Simulation summary

Compound; Symmetry; Case; Functional; Remark; Result
tetragonal Li2CAs2; I4/mmm; -; PET-OMat-S (machine-learned potential); without LO-TO splitting; highest-frequency Γ mode without LO–TO splitting 1037 cm-1
2H-SnS2; P-3m1; ε_biax = -0.5% in the (0001) plane; LDA; -; lowest q = 0 optical phonon frequency ν_opt (minus sign if imaginary) 206.9 cm-1
WRuN; P4/nmm; -; PBEsol; -; formation energy per atom -0.15 eV/atom
cubic MgCNi3; Pm-3m; -; revTPSS; -; electronic density of states near the Fermi level (within about 0.2 eV) 0.861 states/eV per atom